According to LDA, NbRh3 in Pm-3m has a density of states within about 0.4 eV of the Fermi level of 0.605 states/eV per atom.
According to r2SCAN+SOC, Mo2NbHfN4 in P3m1 has a density of states within about 0.4 eV of the Fermi level of 0.490 states/eV per atom.
According to MGGAC, B2 PdMn in Pm-3m has a density of states within about 0.4 eV of the Fermi level of 0.469 states/eV per atom and a largest spin moment on one atom of 4.252 μB. Experimentally, PdMn (CuAuI type, P4/mmm) has an ordered moment of 4.4 μB (for Mn, 298 K, neutron diffraction).
According to HSE06, neutral Ge_Hf in RhHfGe in P31m (27-site supercell) has a density of states within about 0.4 eV of the Fermi level of 0.389 states/eV per atom.
At the r2SCAN level, double perovskite NbEuBa2O6 in I4/m (remark: doubtful: the run may have ended in a false, metastable or unconverged electronic or spin state) shows a density of states within about 0.4 eV of the Fermi level of 0.291 states/eV per atom and a largest spin moment on one atom of 5.987 μB.
At the PBEsol level, Pb substituting for Sb in CoNi2Sb in P4/mmm (1 in 8) shows a density of states within about 0.4 eV of the Fermi level of 0.965 states/eV per atom.
At the PBEsol level, a neutral Pt vacancy (next to 2 Au, 8 Pt and 2 Sn) in Pt6AuSn in P4/mmm (32-atom cell) shows a density of states within about 0.4 eV of the Fermi level of 0.868 states/eV per atom.
At the EV93 level, CoFeAs in P31m shows a density of states within about 0.4 eV of the Fermi level of 0.868 states/eV per atom, a spin polarisation near the Fermi level of -50.35 % and a largest spin moment on one atom of 2.353 μB.
According to r2SCAN+rVV10, Y substituting for Cr in C11b Cr2Al in I4/mmm (1 in 18) has a density of states within about 0.4 eV of the Fermi level of 0.743 states/eV per atom.
At the PBEsol level, neutral v_Nb in NbZrSb in Pnma (24-site supercell) shows a density of states within about 0.4 eV of the Fermi level of 0.504 states/eV per atom.
According to HISS, Mo_Nb in Nb2PdS6 in C2/m (1 in every 6 substituted) has a density of states within about 0.4 eV of the Fermi level of 0.116 states/eV per atom.
At the r2SCAN+rVV10 level, Ag_Mg in InRh2Mg in Fm-3m (25% Ag-doped) shows a density of states within about 0.4 eV of the Fermi level of 0.482 states/eV per atom.